{"formula": "Na2H4InO4I", "sg": "P4/nmm, #129", "xc": "DFT-PBEsol", "formation energy [eV/atom]": -1.33}
{"formula": "ZrNb2Ti3Ge2Si", "sg": "Amm2", "case": "+2.4% biaxial strain in the (010) plane", "xc": "hybrid DFT (HSE06)", "computed energy gap [eV]": 0.00}